Within transition-state theory on optB88-vdW//r2SCAN+rVV10, the reaction C2H3O2* + H2O → AcOH + OH* at a full inhibitor layer of acetic acid (bound by AcOH → C2H3O2* + ½ H2; 7.2 per nm²) on clean Pt(111) surface (1.67 nm² cell, gas at 10 Pa) (remark: r2SCAN+rVV10 missed its lab check on layers' densities and losses; a higher saddle may lie on the way; includes a rearrangement of the surface) is found to have an activation energy for reaction out of the adsorbed state from the Arrhenius equation at 250 °C of 0.67 eV and a log10 of the first-order rate constant for reaction of the adsorbed species, in s⁻¹, at 250 °C of 5.7. Within transition-state theory on ωB97M-V//r2SCAN+rVV10, the reaction MoO2Br* + H2 → MoHO2* + HBr on amorphous Ta2O5 with 4.7 OH per nm², carrying the product of O-H* + MoO2Br2 → O-MoO2Br* + HBr (1.27 nm² cell, gas at 10 Pa) (remark: not checked against measurements; one patch of a glass that a learned potential made; the adsorbed and transition states count from slightly different forms of the surface; the precursor's own reaction is doubtful; the slab has a lower form) is found to have an activation energy for reaction out of the adsorbed state from the Arrhenius equation at 250 °C of 1.66 eV and a log10 of the first-order rate constant for reaction of the adsorbed species, in s⁻¹, at 250 °C of -6.1. The reaction [C6H5N]H* + RuO4 → [C6H5N]ORuO2(OH)* at a full inhibitor layer of aniline (bound by aniline → C6H6N* + ½ H2; 5.4 per nm²), less one molecule per cell, on clean Cu(111) surface (1.48 nm² cell, gas at 10 Pa) was studied in transition-state theory on r2SCAN+rVV10 (remark: not checked against measurements; the adsorbed precursor is ionized, so this holds only at about one per cell; with estimated vibrations), where its log10 of the forward prefactor in s⁻¹ at 250 °C, with the adsorbed state as the initial state equals 11.6. The reaction TiBr4 → TiBr3* + Br* at a full inhibitor layer of butanethiol (bound by BuSH → C4H9S* + ½ H2; 5.6 per nm²), less one molecule per cell, on bare TiN(100) (1.78 nm² cell) was studied in rev-vdW-DF2//r2SCAN+rVV10 (remark: not checked against measurements; other bonds change too; the inhibitors move aside, over an unknown barrier; the reference layer relaxed to a lower form), where its reaction energy from the separated reactants to the adsorbed products equals -0.27 eV. MoF6 adsorbed on Ru(0001), with a full layer of H in fcc hollows (1.01 nm² cell) was studied in transition-state theory on optB88-vdW//r2SCAN+rVV10 (remark: not checked against measurements; a structure isn't fully relaxed; another reaction may be faster), where its Arrhenius activation energy for molecular desorption (250 °C) equals 0.52 eV, its common logarithm of k_des in s⁻¹ for the molecularly adsorbed species leaving intact at 150 °C equals 8.8, its common logarithm of k_des in s⁻¹ for the molecularly adsorbed species leaving intact at 250 °C equals 10.0, its common logarithm of k_des in s⁻¹ for the molecularly adsorbed species leaving intact at 350 °C equals 10.8 and its common logarithm of k_des in s⁻¹ for the molecularly adsorbed species leaving intact at 450 °C equals 11.4. Within rev-vdW-DF2//r2SCAN+rVV10, the reaction MoCl5 → MoCl4* + Cl* at a full inhibitor layer of aniline (bound by aniline + OH* → C6H6N* + H2O; 3.8 per nm²) on disordered RuO2/Ru(0001) with 3.8 OH nm⁻², a stand-in for ruthenium's native oxide (1.57 nm² cell) (remark: not checked against measurements; from a constrained structure, not a true saddle; its electronic state is in doubt; one patch of a glass that a learned potential made; the top may be a constrained point on the way into the layer) is found to have a ΔETS (vs. separated reactants) of 0.20 eV and a transition-state energy difference between the inhibited and uninhibited surfaces (inhibited − uninhibited, each at its best site) of 1.95 eV. The reaction N-H* + MoO2Cl2 → N-MoO2Cl* + HCl on (NH2 + H)/Si(100)-(2×1) (1 NH2 and 1 H per dimer, all NH2 on the same side of the row) (1.18 nm² cell) was studied in r2SCAN+rVV10 (remark: not checked against measurements; the adsorbed by-product has given its proton to another atom), where its reaction energy from the separated reactants to the adsorbed products equals -0.92 eV and its by-product desorption energy equals 0.90 eV. The reaction Mo(C6H6)(C6H6·H)* + H2 → Mo(C6H6·H)(H2)* + C6H6 (with the co-reactant's H-H bond parted) on methylated amorphous SiO2 (a model of SiOCH), with 2.8 Si-CH3 and 1.4 OH per nm², carrying the product of O-H* + Mo(C6H6)2 → O-Mo(C6H6)(C6H6·H)* (1.45 nm² cell) was studied in r2SCAN+rVV10 (remark: not checked against measurements; one patch of a glass that a learned potential made; the slab may have a lower form), where its E(separated products) − E(separated reactants) equals 0.62 eV.